Calculated properties

formula; case; theory; remark; surface density of contacts between the film's N and the electrode's Mo [per nm²]; shortest N(film)–Mo(electrode) distance [Å]; mean contact distance d(N_film–Mo_electrode) [Å]; surface density of contacts between the film's Al and the electrode's Mo [per nm²]; shortest Al(film)–Mo(electrode) distance [Å]; mean contact distance d(Al_film–Mo_electrode) [Å]
wurtzite Al0.67Sc0.33N(0001) thin-film capacitor with its top and bottom Mo(110) electrodes shorted together; 8 cation planes thick, ordered alloy with zigzag chains of the rarer cation, at -1% biaxial strain, bcc Mo strained to fit the film, abrupt single-domain model, at the interface that the polarization points toward; r²SCAN+rVV10; "not checked against measurements; the electrode is strained by up to 5.3%; the film reconstructed here"; 3.7; 2.30; 2.40; 19.7; 2.60; 2.99